zircon-type LaVO4 by DD-r2SCANH with spin-orbit coupling -> excess of the least direct gap over the band gap by DD-r2SCANH 0.05 eV